r2SCAN gives ordered Ta0.5Nb0.5N in Cm, no. 8 a V/N of 13 Å3/atom.